## GaCdAsS [#160]
HSE06 results
volume per atom: 24.1 Å3/atom